DFT results

Compound; Space group; System; Theory; Remark; Result
ordered AlAs0.5Sb0.5; Pm; aluminum-site silicon (site 1 of 6), 1 in 12; LMBJ; -; "calculated widest gap near the Fermi level 0.733 eV; calculated gap between filled and empty levels 0.000 eV"
Na6OTe2; P-3m1; neutral Na vacancy, 27-atom cell, from the pure elements; r2SCAN; -; formation energy 2.53 eV
GaBN2; P3m1; -; PET-MAD-S 1.6 (machine-learned potential); -; volume 8.6 Å³ per atom
ordered CdSi0.5Ge0.5PAs; P1; -; HSE06; -; "density 4.811 g/cm³; mean distance to the nearest neighbour 2.371 Å; mean distance from Si to its 4 nearest neighbours 2.308 Å; mean distance from Ge to its 4 nearest neighbours 2.388 Å"
NiHfAs2; Pnma; -; LDA; -; density of states within about 0.4 eV of the Fermi level 0.498 states/eV per atom
H2MnOCl2; Pnma; (100) surface, 13.3 Å film; HSE06; -; surface energy 0.17 J/m²
V7Rh; I4/mmm; (100) surface, 4.2 Å film; r2SCAN; -; surface energy 2.83 J/m²
Fe8Ga; I4/mmm; -; PBEsol; without LO-TO splitting; highest zone-center phonon frequency 315 cm⁻¹